Simulation summary

Formula  Space group  Case  Functional  Remark  Result  experimental value
CuAu-ordered In0.5Ga0.5P  P-4m2, #115  -  PBE  doubtful  mean electronic relative permittivity 11.66  -
Mg2CuZnO4  Amm2, #38  -  HSE06  -  computed band gap 0.00 eV  -
pyrite titanium dioxide  -  -  PBEsol  -  energy of formation -2.91 eV per atom  TiO2 (phase not stated): formation enthalpy = -944.7 kJ/mol (298 K)
ScTaO4 (scandium tantalate)  Pnc2, #30  -  r2SCAN+rVV10  -  volume 11.6 Å³ per atom  -
ordered FeS0.25Te0.75  Pmm2, #25  +2% biaxial strain in (100), no Poisson relaxation  optB88-vdW  doubtful  net moment 0.54 μB per atom  -
Ni4AuCuSn2  Amm2  -  SCAN  -  computed band gap 0.00 eV  -
Y2Sc2Al3N7  R-3m  +5.4% shear strain between [1-100] and [0001]  PBEsol  -  computed band gap 0.22 eV  -
CoPdNi  P-3m1, #164  -  EAM (force field)  -  volume 12.5 Å³ per atom  -
NiCuSe2S2  P2/m, #10  -  PBE  -  volume 18.2 Å³ per atom  -
Ti9Nb  P-6m2, #187  uniaxial strain ε = -1.5% along [0001]  GFN1-xTB (tight binding)  -  energy relative to the unstrained cell 1.871 meV/atom; uniaxial stress, positive in tension -2.862 GPa  -
La2AgPb  P4/mmm, #123  external pressure of 6 GPa  PET-OMAD-S (machine-learned potential)  -  volume 25.5 Å³ per atom  -
CoCu  Cm, #8  -  PBEsol  -  computed band gap 0.00 eV  -
CdZrNi2In  Cmmm, #65  uniaxial strain ε = -1% along [001]  MACE-MPA-0 (machine-learned potential)  doubtful: it relaxed to a cell whose proportions differ from the given one's by over 8%  energy relative to the unstrained cell 0.258 meV/atom; uniaxial stress, positive in tension -0.490 GPa  -
VNiCu  Imm2, #44  uniaxial strain ε = -1.5% along [001]  PBEsol  doubtful: the k-mesh, or the interpolation on it, may be too coarse  density of states at the Fermi level 0.689 states/eV per atom  -
Ca3P2 (calcium phosphide)  P-3m1, #164  uniaxial strain ε = -2% along [11-20]  PBEsol  -  lowest optical phonon at the zone centre (negative if imaginary) 138.7 cm⁻¹; mean electronic relative permittivity 7.596; long-wavelength refractive index (mean over directions) 2.756  -
GdNdNi12P7  P-6, #174  -  PBE+U  -  volume 12.6 Å³ per atom  -
ordered Sr0.25Ca0.75F2  Pm-3m, #221  uniaxial strain ε = +3% along [111]  MACE-MPA-0 (machine-learned potential)  -  volume 15.0 Å³ per atom  -
HfTiIr4  F-43m  -  revPBE  -  computed band gap 0.00 eV  -
Au2BiSn  P-6m2  -  LDA  doubtful  mean Fermi velocity 8.129 10⁵ m/s  -
tetragonal zirconia  -  uniaxial strain ε = +3.6% along [110]  LDA  -  energy relative to the unstrained cell 18.92 meV/atom; uniaxial stress, positive in tension 15.61 GPa  -
Au3Ag5  Pm, #6  -  PBEsol  -  density of states within about 0.2 eV of the Fermi level 0.279 states/eV per atom  -
ordered Li3OCl0.5Br0.5  P4/mmm, #123  -1% biaxial strain parallel to (001)  r2SCAN  -  lattice constant a 3.863 Å; lattice constant c 7.863 Å; density 2.675 g/cm³; mean distance to the nearest neighbour 2.096 Å; shortest distance from Li to its first shell of neighbours 1.925 Å; longest distance from Li to its first shell of neighbours 2.006 Å  -
In3Au5O4  C2/m  -  PBEsol  doubtful  energy of formation -0.20 eV per atom  -
Ru3Ir2Co  C2/m, #12  -  LDA  -  density of states within about 0.2 eV of the Fermi level 1.045 states/eV per atom; largest spin moment on one atom 0.003 μB  -
SrGeO3 (strontium germanate)  R32, #155  -  PBE  -  lattice constant a 5.758 Å; lattice constant c 13.77 Å; density 5.249 g/cm³; mean distance to the nearest neighbour 2.053 Å  SrGeO3 (triclinic, P-1): density = 4.47 g/cm³ (direct density measurement)
RuNiSi4  P4/mmm, #123  +1.5% biaxial strain parallel to (110)  PBE  -  volume 14.4 Å³ per atom  -
MnFeNi6  P4/mmm  +1.2% uniaxial strain along [001]  MACE-MPA-0 (machine-learned potential)  -  energy relative to the unstrained cell 0.924 meV/atom; uniaxial stress, positive in tension 2.227 GPa  -
InAl2P3  P3m1, #156  -  GW (G₀W₀@LDA)  -  computed smallest direct gap 2.304 eV  -
rocksalt scandium arsenide  Fm-3m, #225  -  PBE  -  density 4.824 g/cm³; mean distance to the nearest neighbour 2.743 Å; lattice constant a 5.486 Å; mean distance from the Sc site to its 6 nearest neighbours 2.743 Å  a = 5.49 Å (rock-salt)
Ag2PdSn  Pm  -  PBE  -  density of states within about 0.2 eV of the Fermi level 0.386 states/eV per atom  -
Li5Cr4FeO10  R-3m, #166  -  PBE+U  -  largest spin moment on one atom 4.280 μB  -
Ti3PtSi4  Pm, #6  uniaxial strain ε = +0.5% along [010]  PBE  -  density of states within about 0.2 eV of the Fermi level 0.644 states/eV per atom; energy relative to the unstrained cell 0.181 meV/atom; uniaxial stress, positive in tension 0.739 GPa  -